- protonolysis reaction BCl3(g) + HI(g) → BCl2I(g) + HCl(g): CCSD(T)//ωB97X-D3(BJ) (remark: the same calculation in ωB97M-V missed its lab check on activation energies; its basis overbinds saddles with such heavy atoms, so the barrier is probably too low) activation enthalpy at 298 K (from separated reactants, singlet path) 104.7 kJ/mol